DFT results

gaseous ZrCl3(hfac)⁺, doublet, cation of: trichloro(hexafluoroacetylacetonato)zirconium by ωB97X-D3(BJ) -> minimum center–ligand bond length r(Zr–Cl) 2.270 Å, longest center-to-ligand Zr–Cl distance 2.445 Å, centre-to-ligand Zr–O distance 2.043 Å, smallest chlorine–zirconium–chlorine angle 64 °, largest Cl–Zr–Cl bond angle 114 °, minimum Cl-Zr-O angle 92 °